AlSb (aluminium antimonide), +2.25% [110]/[001] shear strain | PET-OMAD-S (machine-learned potential) | E(ε) − E(0): 1.748 meV per atom | shear stress: 0.860 GPa
RaAlInTe4 in #23, +2.4% [100] uniaxial strain | DFT-PBEsol | cell volume per atom: 36.9 Å3/atom
Ta2TiN3 in #8 | PBEsol+DMFT | largest persistent d-electron local moment in the paramagnet: 0.196 μB | maximum equal-time d-shell moment: 1.436 μB | mass enhancement m*/m: 1.116
NiCu3Ag2 in P-3m1 | rev-vdW-DF2 | DOS within ~0.2 eV of EF: 0.463 states/eV per atom